{"formula": "Sc₄In₂O₉ (scandium indium oxide)", "sg": "P3̄c1, No. 165", "case": "Mg substitutional on Sc (Mg_Sc), site 4d at 1/3 2/3 0.31, in the growth that favours it most", "xc": "r²SCAN with HSE06 band edges", "remark": "further charges may be stable", "E_form (EF at midgap) [eV]": 0.00}
{"formula": "intermetallic CaIrGaAl", "sg": "Cmc2₁, No. 36", "case": "Mössbauer signal from 193Ir nuclei", "xc": "DFT-r2SCAN", "ΔEQ(Ir) [mm/s]": 2.28, "electric field gradient Vzz at Ir [×10²¹ V/m²]": 14.7, "asymmetry parameter of the electric field gradient at Ir": 0.12}
{"formula": "Ba₈ZnN₂ (barium zinc nitride)", "sg": "C2/m, No. 12", "xc": "r²SCAN+rVV10", "unsigned quadrupole coupling constant (QCC) of N [MHz]": 0.076, "highest NQR transition frequency for N [MHz]": 0.062}
{"formula": "skutterudite EuOs₄Sb₁₂", "case": "Mössbauer signal from 189Os nuclei", "xc": "r²SCAN+rVV10", "Os quadrupole interaction eQV_zz [mm/s]": 9.68, "electric field gradient Vzz at Os [×10²¹ V/m²]": 13.6, "asymmetry parameter of the electric field gradient at Os": 0.00}
{"formula": "intermetallic Ti₂RhPd", "sg": "P4/mmm, No. 123", "xc": "DFT-r2SCAN", "maximum spin-wave velocity [km/s]": 18}
{"formula": "amorphous Ti0.7Al0.3O1.85 on InGaP2", "xc": "DFT-r2SCAN", "remark": "a learned potential made the glass; this method failed its lab check", "mass density of the insulator [g/cc]": 3.023, "ε_inf (insulator)": 3.773}
{"formula": "Sc₄BiSb₂ (scandium bismuth antimonide)", "sg": "I4̄2d, No. 122", "xc": "DFT-r2SCAN", "Curie point temperature [K]": 478}
{"formula": "intermetallic Y₄Pd₅Pt", "sg": "C2/m, No. 12", "xc": "DFT-r2SCAN", "electric field gradient Vzz at Pt [×10²¹ V/m²]": 22.6, "asymmetry parameter of the electric field gradient at Pt": 0.70}
{"formula": "intermetallic La₅Ru₂Ir", "sg": "I4/mcm, No. 140", "xc": "DFT-r2SCAN", "unsigned quadrupole coupling constant (QCC) of Ir [MHz]": 226, "highest NQR transition frequency for Ir [MHz]": 113}
{"formula": "InNbO4", "sg": "C2/m", "case": "Ni on Nb's site, in the growth that favours it most", "xc": "r²SCAN with HSE06 band edges", "remark": "further charges may be stable", "energy of formation for net charge -3 with the electron chemical potential at the VBM [eV]": 11.96}
{"formula": "Ca₃LaP₃ (calcium lanthanum phosphide)", "sg": "P2₁3, No. 198", "xc": "DFT-r2SCAN", "effective mass of the electron polaron [m_e]": 2.3}
{"formula": "RbI2", "sg": "I4/mmm", "xc": "r²SCAN+rVV10 shifted to the HSE06 gap", "refractive index at a wavelength of 589 nm": 3.68, "optical anisotropy Δn (589 nm)": 5.610}
{"formula": "Ba₆RhP₂ (barium rhodium phosphide)", "sg": "C2/m, No. 12", "xc": "r²SCAN+rVV10", "net magnetic moment μ [μB per atom]": 0.00}
{"formula": "BaZn₂(AsO₄)₂", "sg": "P2₁/c, No. 14", "case": "Zn-on-Ba antisite defect (Zn_Ba)", "xc": "r²SCAN with HSE06 band edges", "(1−/0) acceptor level below the conduction band [eV]": 0.41}
{"formula": "Fe₆Ge₂C", "sg": "P4/mmm, No. 123", "xc": "r²SCAN+SOC", "magnetic anisotropy energy density [MJ/m³]": 0.16, "magnetic anisotropy ΔE [meV per magnetic atom]": 0.017, "μ₀H_K [T]": 0.61, "dimensionless magnetic hardness (κ)": 0.68, "theoretical maximum energy product [kJ/m³]": 84}
{"formula": "RbHg2PaBr6", "sg": "P21/c", "xc": "r²SCAN+rVV10", "unsigned quadrupole coupling constant (QCC) of Hg [MHz]": 23.0, "highest NQR transition frequency for Hg [MHz]": 12.4}
{"formula": "intermetallic CaIr₃Ga₂", "sg": "P6/mmm, No. 191", "case": "Mössbauer signal from 193Ir nuclei", "xc": "DFT-r2SCAN", "ΔEQ(Ir) [mm/s]": -2.56, "electric field gradient Vzz at Ir [×10²¹ V/m²]": -16.3, "asymmetry parameter of the electric field gradient at Ir": 0.33}
{"formula": "Y₅AuSb₂ (yttrium gold antimonide)", "sg": "Pnma, No. 62", "case": "Mössbauer signal from 197Au nuclei", "xc": "r²SCAN+rVV10", "ΔEQ(Au) [mm/s]": 1.68, "electric field gradient Vzz at Au [×10²¹ V/m²]": 14.2, "asymmetry parameter of the electric field gradient at Au": 0.84}
{"formula": "Sc₂SnC (scandium tin carbide)", "sg": "P6₃/mmc, No. 194", "xc": "DFT-r2SCAN", "visible light transmittance of a 10 nm film [%]": 29}
{"formula": "intermetallic V₁₁Pt", "sg": "Immm, No. 71", "xc": "DFT-r2SCAN", "electric field gradient Vzz at Pt [×10²¹ V/m²]": 2.59, "asymmetry parameter of the electric field gradient at Pt": 0.66}
{"formula": "DyPtSb (dysprosium platinum antimonide)", "sg": "F4̄3m, No. 216", "case": "Sb-site vacancy (V_Sb)", "xc": "DFT-HSE06", "remark": "4f levels left out", "(0/1+) donor level above the valence band [eV]": 0.20, "(0/1+) donor level below the conduction band [eV]": 0.58, "(1−/0) acceptor level above the valence band [eV]": 0.44, "(1−/0) acceptor level below the conduction band [eV]": 0.33}
{"formula": "C₁₄H₁₂Cl₂N₂O₂Os", "sg": "C2/c, No. 15", "xc": "r²SCAN+rVV10", "unsigned quadrupole coupling constant (QCC) of Os [MHz]": 760, "highest NQR transition frequency for Os [MHz]": 380, "electric field gradient Vzz at O [×10²¹ V/m²]": 1.24, "asymmetry parameter of the electric field gradient at O": 1, "unsigned quadrupole coupling constant (QCC) of O [MHz]": 0.765, "highest NQR transition frequency for O [MHz]": 0.203}
{"formula": "intermetallic MgHfIrIn", "sg": "P4mm, No. 99", "xc": "DFT-r2SCAN", "formation energy from the elements [eV/atom]": -0.54}
{"formula": "Rb2AmO3", "sg": "C2/m", "xc": "DFT-r2SCAN", "average Bader volume of Rb [Å^3]": 24.1, "average Bader volume of Am [Å^3]": 16.9, "average Bader volume of O [Å^3]": 15.8}